compound, case, method, remark, result
4H-SiC, "B_Si-Mg_Si complex, on the quasi-cubic site of Si and the quasi-cubic site of Si, net spin 2 μB at charge +1 and 3 μB at charge 0", DD-r2SCAN, the spin is unsure; a lower electronic state was found; such values missed their lab check, "E_rel (q = +1, from the q = 0 geometry) 0.43 eV; Huang–Rhys factor on the q = +1 potential energy surface, starting from the q = 0 structure 9.5; effective phonon energy at charge +1, +1/0 configuration coordinate 39 meV; E_rel (q = 0, from the q = +1 geometry) 0.77 eV; Huang–Rhys factor on the q = 0 potential energy surface, starting from the q = +1 structure 13; effective phonon energy at charge 0, +1/0 configuration coordinate 56 meV"
chlorine-passivated Si(100)-2×1 surface with one chlorine atom on each dimer atom, "etch step Cl(g) → Cl (on the site's own Si and its neighbour Si), with the surface's Si-Si (the named bond) parted (the first reaction of Cl• near the Si-Si dimer bond of (*Si)2(*SiCl)SiCl; doped with As; As in place of a subsurface Si, two bonds from the site), 1.18 nm² cell", HSE06-D3(BJ)//r2SCAN+rVV10, "not checked against measurements; a state is metallic, and so sensitive to the k-mesh; for very heavy doping, and the dopant's effect is uncertain by about 0.1 eV; its electronic state is in doubt; without the halogen atom's spin-orbit coupling", reaction energy from separated reactants to product -2.41 eV
zinc-blende GaAs, "N_As-H_i complex, net spin 1 μB at charge 0 and 0 μB at charge -1, in a metastable form at charge -1", DD-r2SCAN + one-dimensional multiphonon theory with HSE06 coupling, "one charge would lose its carrier to a band; such values missed their lab check badly, and real capture can be far faster", direct MPE electron capture cross section at room temperature (initial charge 0) 1.8e-15 cm²
α-cristobalite SiO2(101) with 4.9 single silanols per nm², "W atom (in F4HO2W; bonded to 4 F and O, and to O of the surface) of the adsorbed product of the step O-WF5* + H2O2 → O-WF4(OOH)* + HF (earlier: WF6 binds at O-H and loses F as HF), coverage 0.61 per nm²", HSE06 ΔSCF on r2SCAN+rVV10 geometries, "not checked against measurements; the product may have lower forms; less sure, as electrons probably drifted into a level that the hole pulls down; less sure for a transition metal in a compound", W 4f7/2 chemical shift referenced to the tungsten atom bonded to 6 F in the free WF6 molecule -2.98 eV
amorphous In-Ga-Zn-O (In:Ga:Zn = 1:3:6), "O atom (bonded to 4 Zn at 1.94 to 2.05 Å), defect-free, quenched sample 7", r2SCAN with semicore states, such values missed their lab check; a learned potential made the glass, ¹⁷O C_Q -1.78 MHz
amorphous In-Ga-Zn-O (In:Ga:Zn = 10:1:1), hydroxyl's O at interstitial H (charge -1; with two electrons trapped on metals), LAK ΔSCF on r2SCAN geometries, "a learned potential made the glass; without the cell's charged background, about 0.2 eV higher per unit of positive charge; most sites may ionize in a larger cell; some sites aren't minima in HSE06; most sites include a lasting rearrangement of the glass; most sites are probably less stable than at charge +1", "average O 1s chemical shift for oxygen bonded to 3 In (10 sites, relative to the mean oxygen binding energy in the defect-free film) 1.53 eV"
x = 1.75 composition of a-SiOₓ modeled by Si40O70, "reaction Si-O + HCl → Si-Cl + H-O of one molecule with one Si-O bond, at one 1.62 Å bond picked as typical, with the attacked Si bonded to 3 O and 1 Si, and the leaving O to 2 Si at an angle of 156° to the bond", transition-state theory on r2SCAN+rVV10, "not checked against measurements; the glass is a bond-switching model; rough, as the saddle's unstable mode wasn't resolved; no tunnelling or back reaction", "log₁₀(k_0/s⁻¹) at 25 °C, with the zero-point term absorbed into the prefactor k_0 12.9; base-10 logarithm of the unimolecular rate constant in s⁻¹ for reaction of the pre-reactive complex at 400 °C 3.3; log₁₀ k_eff (effective rate per bond in s⁻¹, equilibrium with 1 bar gas, 400 °C) -11.3; log₁₀(k_0/s⁻¹) at 400 °C, with the zero-point term absorbed into the prefactor k_0 12.6; base-10 logarithm of the unimolecular rate constant in s⁻¹ for reaction of the pre-reactive complex at 900 °C 7.1; log₁₀ k_eff (effective rate per bond in s⁻¹, equilibrium with 1 bar gas, 900 °C) -4.3"
"a 4-atom In cluster on θ-TaN(0001), with a full layer of NH in the places of the next N", lowest flat-lying form, DFT (PBEsol), an idealized termination, d_min(In-In) in the cluster 3.08 Å; shortest adsorbate–H(surface) distance 2.37 Å; Bader net charge on the supported cluster (positive = electron-deficient) 1.90 e; Hirshfeld-partitioned net spin moment on the supported cluster 0.0 μB; energy to detach the cluster from the support with its shape held frozen (positive if bound) 2.67 eV